Computed values

Formula; Space group; Case; Theory; Remark; Result
monoclinic InGaZnO4 (indium gallium zinc oxide); P2/m; Si–N defect pair (Si_Ga–N_O), with its cations ordered, on the O site with 2 Ga + 2 Zn neighbours at a mean 2.03 Å, net spin 0 μB at charge +2 and 1 μB at charge +1, in a metastable form at charge +2; r2SCAN; "one charge would lose its carrier to a band; one vibration describes it poorly; such values missed their lab check"; "ħΩ (charge +2, +2/+1 configuration coordinate) 32 meV; ħΩ (charge +1, +2/+1 configuration coordinate) 29 meV"
hydroxylated α-cristobalite SiO2(101) (single silanols, 4.9 OH/nm²); -; Sc atom (bonded to 11 C, and to O of the surface) of intact adsorbed Sc(MeCp)3, coverage 0.61 per nm²; PBEsol ΔSCF on r2SCAN+rVV10 geometries; "not checked against measurements; partly dissociated, with a bond stretched by over 18%; less sure for a transition metal in a compound"; core-level Sc 2p3/2 binding-energy shift (relative to Sc bonded to 15 C in gaseous Sc(MeCp)3) -0.57 eV
hexagonal gallium mononitride; -; F–Sn defect pair (F_i–Sn_Ga), charge +1, spin 1/2, about C1 symmetry, nucleus: Sn with 4 N at 2.05 to 2.07 Å and 1 F at 2.23 Å, part of the defect, 4.08 Å from the atom with the most spin; HSE06; the isotropic part lacks core polarization; "smallest-magnitude ¹¹⁹Sn A-tensor principal component 11.4 MHz; intermediate-magnitude principal component of the tin-119 hyperfine interaction 14.3 MHz; tin-119 hyperfine tensor eigenvalue with the largest absolute value 14.6 MHz"
Si0.5Ge0.5(100)-(2×1), with one H on each dimer atom; -; etch step (*Ge)2(*SiH)Ge• + C2F6(g) → (*Ge)2(*SiH)GeF + CF3(CF2)(g) (the dangling bond taking F from C2F6), 1.22 nm² cell; transition-state theory on HSE06-D3(BJ)//r2SCAN+rVV10 with a ωB97M-V cluster correction; "r2SCAN+rVV10 missed its lab check on barriers; one random arrangement of the alloy; semilocal DFT tends to lower or remove radicals' barriers"; "log10 reaction rate (s⁻¹ per free site, from gas, 1 Torr, 25 °C) -23.7; log10 reaction rate (s⁻¹ per free site, from gas, 1 Torr, 250 °C) -12.4; log10 reaction rate (s⁻¹ per free site, from gas, 1 Torr, 600 °C) -6.1; log10 of the forward rate constant (s⁻¹) at 25 °C, starting from the adsorbed reactant -15.3; log10 of the forward rate constant (s⁻¹) at 250 °C, starting from the adsorbed reactant -3.1"
amorphous In-Ga-Zn-O (In:Ga:Zn = 2:1:3); -; "O atom (bonded to 2 In and 2 Zn; 2.61 Å from the defect) at an O vacancy holding one H (charge +1; as H on metal; the missing O was bonded to 3 In and 1 Zn; nearest metals In at 2.0 Å, In at 2.1 Å, Zn at 2.5 Å, In at 2.6 Å and Zn at 3.2 Å)"; LAK on r2SCAN geometries; "such values missed their lab check; a learned potential made the glass; the sign means little, as η is near 1"; ¹⁷O quadrupolar coupling constant C_Q -2.80 MHz
Co; Fm-3m; Pt on Co's site; RPBE; this method missed its lab check; "Ω_rel 5.7 Å^3; slope of the defect formation energy versus biaxial strain in the (111) plane (tensile positive) -97 meV/%; ∂E_form/∂ε for [100] uniaxial loading with free lateral relaxation, tensile strain positive -18 meV/%"
bixbyite indium sesquioxide; -; Zn–Mg defect pair (Zn_In–Mg_In), charge -1, spin 1/2, on the In site with 6 O at a mean 2.18 Å and the In site with 6 O at a mean 2.19 Å, about C1 symmetry, nucleus: O with 4 In at 2.15 to 2.25 Å, 2.71 Å from the atom with the most spin; PBEsol on HSE06 geometries; this charge is never the stable one; "isotropic ¹⁷O hyperfine constant A_iso -4.36 MHz; ¹⁷O dipolar hyperfine coupling T (A∥ = a_iso + 2T) -15.0 MHz; oxygen-17 quadrupole coupling constant (QCC) -0.99 MHz; local spin population from Voronoi analysis 0.091 electrons"
added fluorine atom in amorphous Cu50Ta50; -; mean over cells, at the most stable site; r2SCAN; a learned potential made the glass; "r_min from F to the host 2.13 Å; nearest-neighbour count of F 4"
gaseous TeH(NMe2); -; name: (dimethylamido)hydridotellurium; binary-encounter-Bethe (BEB) theory on G0W0 levels//ωB97X-D3(BJ); not checked against measurements; "total electron impact ionisation cross-section at 70 eV 14.4 Å²; total electron impact ionisation cross-section at 100 eV 13.6 Å²; total electron impact ionisation cross-section at 200 eV 10.4 Å²; total electron impact ionisation cross-section at 500 eV 5.91 Å²; total electron impact ionisation cross-section at 1000 eV 3.54 Å²"
Sn on Ga's site with added F near the interface of amorphous HfO2 on amorphous InGaZnO4; -; 1.1 Å into the amorphous InGaZnO4 from interface 1; HSE06; "one site in one model; a lower state of another sort isn't counted; the passivant doesn't stay bonded at the defect; includes a wider rearrangement of the stack; not checked against measurements"; "binding energy with respect to atomic F (positive = exothermic binding) at E_F = E_V of amorphous InGaZnO4 4.32 eV; E_b(F) at E_F = midgap of a-InGaZnO4 (vs. free F atom, E_b > 0 means bound) 3.01 eV"
gas-phase dissociative ionization e⁻ + As(NMe2)2 → As(NMe2) + NMe2⁺ (rearranged) + 2 e⁻; -; -; ωB97M-V//ωB97X-D3(BJ); "not checked against measurements; a ground state's spin is unsure"; 0 K thermochemical threshold energy 8.10 eV
aqueous-phase scission of the germanium–silicon bond in GeH2(SiH3)-SiH3 (a molecular model for SiGe) by the F⁻ ion; -; 4 further explicit waters, etchant at 1 mol/L, direct path with no adduct; LC-ωPBE-D3(BJ)/SMD//B3LYP-D4; this method missed its lab check; "Gibbs free energy of association of the separated reactants into the reactant complex at 25 °C 20.3 kJ/mol; Gibbs energy of the first transition state relative to the separated reactants (Ge-F forms, Ge-O forms and Ge-Si breaks, 25 °C) 183.6 kJ/mol; intermediate free energy referenced to the free reactants (bond broken, entering group bonded to the centre, 25 °C) 178.9 kJ/mol; ΔG_TS2 (Ge-F breaking + H transfer, T = 25 °C, relative to the free reactants) 180.0 kJ/mol; ΔG_PC relative to isolated reactants (T = 25 °C) 42.3 kJ/mol"
CH3CH(CH3)NCH adsorbed on Ni/Si-terminated NiSi(010) (axes b < a < c); -; -; rev-vdW-DF2; -; "net Bader charge of the adsorbate -0.99 e; adsorbate-induced work function change, one adsorbate per 1.16 nm² -0.89 eV; top harmonic vibrational frequency of the adsorbed species 3022 cm^-1"
monoclinic hafnium dioxide; P2_1/c; F–La defect pair (F_i–La_Hf), charge -2; r2SCAN; -; "QTAIM charge of a single O atom 2.0 Å away from the defect centre -1.28 e; QTAIM charge of a single O atom 2.1 Å away from the defect centre -1.27 e; Bader charge on a single O atom at 2.7 Å from the defect centre, the lower of 2 distinct values there -1.35 e; net Bader charge of one oxygen atom located 2.7 Å from the center of the defect, for the higher-valued of 2 kinds of site there -1.29 e; QTAIM charge of a single Hf atom 2.8 Å away from the defect centre 2.65 e; 2-atom average of the O net atomic charge (Bader) at 2.9 Å from the defect center -1.29 e"
hexagonal Ru (elemental ruthenium); P6_3/mmc; pair of an off-centre F in a vacant Ru site and a substitutional S on the Ru site, 96-site supercell, 2.53 Å apart, on lattice sites 2.71 Å apart, sharing no host neighbours, F beside 3 Ru; RPBE on rescaled r2SCAN geometries; "the same calculation in r2SCAN missed its lab check on indium's pairs in Cu and Ag; may include binding to the vacancy beside F; the interaction reaches far, so further shells and periodic images may matter"; binding energy (positive for attraction) 1.212 eV
GeO2 in non-crystalline form; -; reaction Ge-O + HBr → Ge-Br + H-O of one molecule with one Ge-O bond, at one 1.74 Å bond picked for a low transition state, with the attacked Ge bonded to 4 O, and the leaving O to 2 Ge at an angle of 131° to the bond; r2SCAN+rVV10; "a learned potential made the glass; the attacked bond doesn't fully break"; ZPE(products) − ZPE(free reactant molecule) − ZPE(empty glass) 0.13 eV
H interstitial in amorphous In-Mg-O (In:Mg = 5:1); -; 145-atom sample no. 5; HSE06 + transition-state theory with r2SCAN prefactors; "a learned potential made the glass; the activation energy is too high, to judge by measurements on In-Ga-Zn oxides"; "lg(D / cm² s⁻¹) at 100 °C for q = +1 -14.8; lg(D / cm² s⁻¹) at 200 °C for q = +1 -12.2; lg(D / cm² s⁻¹) at 300 °C for q = +1 -10.5; lg(D / cm² s⁻¹) at 400 °C for q = +1 -9.4"
missing O atom near the interface of a SiO2 film on GaN(1-100); -; 0.7 Å into the amorphous SiO2 from interface 1, total charge +2, reaction: H in the O vacancy + H on a nearby anion → the vacancy + H2; HSE06; "one path at one site in one model; the H2 is bound to the site; not checked against measurements"; "forward reaction barrier 0.46 eV; E_a,rev 0.62 eV; energy difference between final and initial states, E_f − E_i -0.16 eV"
beta-gallia; C2/m; Be replacing Ga, charge 0, spin 1/2, on the Ga site with 4 O at a mean 1.84 Å, about Cs symmetry, nucleus: Ga with 6 O at 1.94 to 2.09 Å, 4.19 Å from the atom with the most spin, mean of 2 alike; PBEsol on HSE06 geometries; the isotropic part lacks core polarization; "gallium-69 contact hyperfine constant -8.25 MHz; b(⁶⁹Ga) (axial hf term, A∥ = a + 2b) 0.20 MHz"
cleavage of the Mo–O bond by HF in water for the MoO2(OH)-OMoO2OH cluster model of MoO3; -; 6 further explicit waters, etchant at 1 mol/L, an alternative to the lowest path found, a path on which the metal first binds the new group; LC-ωPBE-D3(BJ)/SMD//B3LYP-D4; "this method missed its lab check; the metal has fewer neighbors than in many solids, so may react far more easily than its film; the metal may hold too few waters; ωB97M-V's barriers on metals are below measured ones; forms with a further bridge, which can be much lower, were left out"; activation free energy at 25 °C (largest rise from the reactants or any earlier minimum) 53.2 kJ/mol
HfSiO4 in non-crystalline form; -; reaction Hf-O + H2S → Hf-SH + H-O of one molecule with one Hf-O bond, at one 2.06 Å bond picked as typical, with the attacked Hf bonded to 6 O, and the leaving O to 3 Hf at angles of 111° and 115° to the bond; r2SCAN+rVV10; "this method missed its lab check on reaction energies; a learned potential made the glass; other bonds change too; the search is unsure in glasses with a metal; the attacked bond doesn't fully break"; "Gibbs energy of reaction Δ_rG (25 °C, all partial pressures 1 bar) 1.59 eV; Gibbs energy of reaction Δ_rG (400 °C, all partial pressures 1 bar) 2.25 eV; Gibbs energy of reaction Δ_rG (900 °C, all partial pressures 1 bar) 3.09 eV"
isolated Ni adatom on Ti(0001) under 3% biaxial tensile strain; -; -; r2SCAN+rVV10; "this method missed its lab check on metal adatoms; the adatom is metastable, as it's lower once it enters or rearranges the surface"; ΔE_ads from the free atom (negative = exothermic) -4.448 eV
cubic yttrium(III) oxide; -; Zr–Ca defect pair (Zr_Y–Ca_Y), in its lowest form at each charge; DD-r2SCAN; "the supercell may bias an open shell's anisotropy; not checked against measurements"; "minimum principal component of the elastic dipole tensor, charge state +1, Fermi level at the valence band maximum (positive for expansion) -6.2 eV; middle eigenvalue of the elastic dipole tensor, charge state +1, E_F at the valence band maximum (positive for lattice expansion) -3.3 eV; largest principal value of the elastic dipole tensor in charge state +1 with the Fermi level at the VBM (positive for lattice expansion) -2.0 eV"
orthorhombic HfSi (hafnium monosilicide); Pnma; vacancy–N defect pair (V_Hf–N_i); RPBE + defect scattering theory; "not checked against measurements; only the initial slope, as a whole at.% may add far less; spin-orbit coupling would change it"; Tr(Δρ_0)/(3c) (c → 0) 121 μΩ cm per at.%
Al_Ta defect at a depth of 0.9 Å in N-terminated ε-TaN(10-11); -; -; BEEF-vdW on rescaled rev-vdW-DF2 geometries; the same calculation in rev-vdW-DF2 missed its lab check on pure metals; "substitution energy of Al for Ta relative to bulk Al and bulk Ta 0.75 eV; ΔE_seg (this site minus the equivalent site at 3.3 Å depth) -0.83 eV"
cubic SiC (carborundum); F-43m; carbon vacancy at the full screw dislocation, Burgers vector 1/2⟨110⟩, line along ⟨110⟩, core structure: glide set, reconstructed with a double period, one defect per 12.3 Å of line; HSE06 on r2SCAN geometries; "the same calculation in r2SCAN missed its lab check in Si; may include the metastable core's own relaxation"; "binding energy to the dislocation in charge state +2 (positive = attractive) 2.17 eV; binding energy to the dislocation in charge state +1 (positive = attractive) 2.80 eV; binding energy to the dislocation in charge state 0 (positive = attractive) 3.22 eV"
a single Mo adatom on Al(111) with Cu in a quarter of its top layer; -; -; PBEsol; "not checked against measurements; the search for paths was incomplete; the adatom is metastable, as it's lower once it enters or rearranges the surface; it may sink or react before it hops; a saddle lies slightly off the traced path; the adatom is partly embedded, or the surface buckles under it; functionals disagree on its spin; the added element's arrangement is assumed"; "ΔE_hop, easy direction 1.696 eV; exchange diffusion barrier with a surface atom 0.004 eV"
gas-phase reaction SiH3N(CH3)2 + CH3SH → SiH3SCH3 + HN(CH3)2; -; -; transition-state theory with Eckart tunneling on ωB97M-V//ωB97X-D3(BJ); "this method missed its lab check on rates; part of the path wasn't followed, so the barrier may be higher"; "common logarithm of the high-pressure limiting rate coefficient in cm³ molecule⁻¹ s⁻¹ at 100 °C -24.1; common logarithm of the high-pressure limiting rate coefficient in cm³ molecule⁻¹ s⁻¹ at 200 °C -22.1; common logarithm of the high-pressure limiting rate coefficient in cm³ molecule⁻¹ s⁻¹ at 300 °C -20.8; common logarithm of the high-pressure limiting rate coefficient in cm³ molecule⁻¹ s⁻¹ at 400 °C -19.8"
the gas-phase ligand exchange WHCl5 + BH3 → WH2Cl4 + BH2Cl; -; -; PW6B95-D3(BJ)//ωB97X-D3(BJ); not checked against measurements; ΔH_rxn at 298 K -63.6 kJ/mol
a Ge vacancy near the interface of SiO2 on Si0.5Ge0.5(001) strained to Si; -; 3.3 Å into the Si0.5Ge0.5 from interface 2, at a site bonded to 2 Ge + 2 Si; HISS; "one site in one model; a nearby site is lower; a lower state of another sort isn't counted; includes a wider rearrangement of the stack; its rebonding leaves an atom further out short of a bond; not converged with the cell's size; the same calculation in HSE06 missed its lab check"; effective correlation energy U for defect charge q = -1 1.34 eV
HfZrO4 (hafnium zirconate); Pc; vacancy–Si defect pair (V_O–Si_Hf), on the O site with 2 Hf + 1 Zr neighbours at a mean 2.11 Å, net spin 0 μB at charge 0 and 1 μB at charge -1, in a metastable form at charge 0; HISS + one-dimensional multiphonon theory with HSE06 coupling; "one vibration describes it poorly; near or past the s-wave limit, so it only shows fast capture; such values missed their lab check badly, and real capture can be far faster"; direct multiphonon electron capture cross-section at room temperature, charge state 0 1.3e-13 cm²
h-boron nitride; -; O–C defect pair (O_N–C_N), at the measured lattice, charge +1, spin 1/2, about Cs symmetry, nucleus: N with 3 B at 1.40 to 1.48 Å, 2.53 Å from the atom with the most spin; r2SCAN on HSE06 geometries; in a test radical the isotropic part was over 25% off the all-electron value; "isotropic hyperfine parameter A_iso of ¹⁴N 2.87 MHz; nitrogen-14 anisotropic hyperfine parameter (A∥ − a)/2 2.69 MHz"